Formula	Symmetry	Method	Second-order elastic constant C44 [GPa]	Poisson's ratio (Voigt–Reuss–Hill average)	Polycrystalline P-wave velocity [km s⁻¹]	Speed of sound (shear waves, polycrystal) [km s⁻¹]	Debye temperature from elastic constants [K]
F3Ga	R-3c	PET-MAD-S 1.6 (machine-learned potential)	69.74	0.082	4.794	3.234	466.3